First-principles data

1. rhombohedral Ti₅C₂N₃ [R-3m, no. 166]: DFT-LDA calculated bandgap 0.00 eV
2. tetragonal Cu₂NF [P-4m2, no. 115], (001) in-plane biaxial strain of -0.8%: PBEsol+D3 calculated bandgap 0.00 eV